A (010) slab of YVSi2 [Pmc2_1] (5.4 Å thick film) was studied in LDA, where its electronic DOS in a window of about ±0.2 eV centered on the Fermi energy equals 1.337 states/eV per atom.
The (110) surface of In [Im-3m] (21.5 Å film) was studied in PBEsol, where its electronic DOS in a window of about ±0.2 eV centered on the Fermi energy equals 0.453 states/eV per atom.
A (100) film of NiSi (about 8 Å thick) was studied in PBEsol (remark: doubtful), where its electronic DOS in a window of about ±0.2 eV centered on the Fermi energy equals 0.551 states/eV per atom.
Within PBE, a (100) slab of NbWSi4 [C2/m] (12.1 Å thick film) is found to have an electronic DOS in a window of about ±0.2 eV centered on the Fermi energy of 0.540 states/eV per atom.
Within PBE, a (010) slab of HfPtSi2 [Pmc2_1] (6.8 Å thick film) is found to have an electronic DOS in a window of about ±0.2 eV centered on the Fermi energy of 0.677 states/eV per atom.
Within PBE+D3(BJ), a two-dimensional structure of MoReS4 [Pm] (layer number N = 1) is found to have an electronic DOS in a window of about ±0.2 eV centered on the Fermi energy of 0.510 states/eV per atom.
A (110) slab of FeCoPtNi [Pmm2] (6.3 Å thick film) was studied in PBEsol, where its electronic DOS in a window of about ±0.2 eV centered on the Fermi energy equals 0.983 states/eV per atom, its spin polarization near the Fermi level equals -71.44 % and its max. atomic spin moment ms equals 2.912 μB.
Within PBE, a (11-20) slab of WCo [P-6m2] (6.7 Å thick film) is found to have an electronic DOS in a window of about ±0.2 eV centered on the Fermi energy of 1.422 states/eV per atom, a spin polarization near the Fermi level of -18.00 % and a max. atomic spin moment ms of 1.104 μB.
A (11-20) slab of IrCu [R-3m] (8.0 Å thick film) was studied in vdW-DF-cx, where its electronic DOS in a window of about ±0.2 eV centered on the Fermi energy equals 1.214 states/eV per atom.
A (001) slab of pyrite-type PdSb2 (6.5 Å thick film) was studied in PBE (remark: doubtful), where its electronic DOS in a window of about ±0.2 eV centered on the Fermi energy equals 0.285 states/eV per atom.
Within PBEsol, a (110) slab of TaRu2Al [P4/mmm] (6.6 Å thick film) is found to have an electronic DOS in a window of about ±0.2 eV centered on the Fermi energy of 0.771 states/eV per atom.
A (100) slab of pyrite-type PdSe2 (9.5 Å thick film) was studied in PBEsol, where its electronic DOS in a window of about ±0.2 eV centered on the Fermi energy equals 0.407 states/eV per atom.
Within rev-vdW-DF2, HfSTe [P3m1] is found to have an electronic DOS in a window of about ±0.2 eV centered on the Fermi energy of 0.133 states/eV per atom.
Within LDA, InGaNAs [R3m] is found to have an electronic DOS in a window of about ±0.2 eV centered on the Fermi energy of 0.306 states/eV per atom.
rhombohedral Bi [R-3m] was studied in PBE (remark: doubtful), where its electronic DOS in a window of about ±0.2 eV centered on the Fermi energy equals 0.053 states/eV per atom.
Within r2SCAN, a (100) slab of low-temperature Ni3Sn2 (10.6 Å thick film) is found to have an electronic DOS in a window of about ±0.2 eV centered on the Fermi energy of 0.631 states/eV per atom.